compound  system  functional  remark  result
O_i point defect near the interface of a-Al2O3 on a-InGa3Zn2O8  depth of 1.6 Å in amorphous InGa3Zn2O8 from interface 2, 1 O neighbor(s) in charge state +2, 2 Ga and 1 Zn neighbor(s) in charge state -2  r2SCAN meta-GGA  one site in one model; the glass itself may hold the carrier; includes a wider rearrangement of the stack; the same calculation in HSE06 missed its lab check  Et − Ev (0/-2), a-InGa3Zn2O8 0.85 eV
near-interface oxygen vacancy in a-HfO2/a-InGa3Zn2O8  6.3 Å into the a-InGa3Zn2O8 from interface 1  TASK  one site in one model; a nearby site is lower; a lower state of another sort isn't counted; a lower structure may be missing; the same calculation in HSE06 missed its lab check  Et − Ev (+2/0), a-InGa3Zn2O8 1.38 eV